[PBE] MgGeTi2O6 (R3), neutral oxygen vacancy (3-fold site), 40-atom supercell: mean outward NN displacement Δr around the defect = 0.128 Å, maximum displacement of a host atom from its unrelaxed position = 0.481 Å
[r2SCAN] K2O6BrCl (R3m), selenium substitutional on chlorine, sublattice concentration 1/4: net magnetic moment of the simulation cell (spin only) = 1 μ_B, largest on-site spin moment = 0.173 μ_B
[PBEsol] chalcopyrite AGS (I-42d): unit cell dimension a = 5.650 Å, cell length c = 10.49 Å, theoretical density = 4.795 g/cm^3, average nearest-neighbor distance ⟨d_NN⟩ = 2.340 Å, shortest interatomic distance = 2.287 Å; vs experiment: a = 5.755, c = 10.28 Å (chalcopyrite, 298 K), density = 4.72 g/cm³ (chalcopyrite, X-ray)
[PBE+D3(BJ)] Nb2WMoS8 (Cm), two-dimensional crystal, 2 ML: N(E) within ~0.2 eV of E_F = 0.476 states/eV per atom
[PBE] NiAs-type zirconium monotelluride, chlorine substitutional on tellurium, sublattice concentration 1/18: unit cell dimension a = 3.729 Å, cell length c = 7.927 Å, average distance from the dopant site to its 6 nearest neighbors = 2.875 Å, relative change in volume per atom = -1.065 %
[PET-OMAD-S (machine-learned potential)] InGa2AlSb3As (Cm): longitudinal sound velocity v_l (polycrystalline) = 3.964 km s⁻¹, isotropic aggregate V_S = 2.210 km s⁻¹, Debye temperature from elastic wave velocities = 239.5 K
[PBEsol] Pb5S3Te2 (R-3m), (11-20) surface, 4.3 Å film: CBM depth below vacuum = 3.3 eV
[PET-MAD-S 1.6 (machine-learned potential)] CuAu-type In0.5Ga0.5P: atomic volume = 23 Å^3/atom